First-principles data

PET-OMAD-S (machine-learned potential) run on Rh4La3Si4 (space group Immm, no. 71) finished: bulk modulus = 123 GPa